Calculated properties

Crystal & Case & Theory & Remark & ε(+4/+2) − E_VBM, a-HfO2 [eV] \\
\hline
O vacancy with 2 added H atoms near the amorphous HfO2/amorphous SiO2 interface & 1.5 Å into the amorphous SiO2 from interface 1 & r²SCAN & one site in one model; the passivant doesn't stay bonded at the defect; includes a wider rearrangement of the stack; an unsure charge correction; its depth differs with its charge; the same calculation in HSE06 missed its lab check & 1.67 \\